* cubic strontium gold antimonide SrAu4Sb [F-43m]: PET-OMat-S (machine-learned potential) V/N 22.2 Å³ per atom
* tetragonal Mg2TiRh4In intermetallic [P4/mmm]: r2SCAN bulk resistivity at room temperature 6.7 micro-ohm cm
* monoclinic gold aluminum rhodium sulfide Au3AlRh2S6 [C2/m]: HSE06 calculated electronic band gap 1.96 eV
* K2ThSb2 [P-3m1]: r2SCAN calculated electronic band gap 1.16 eV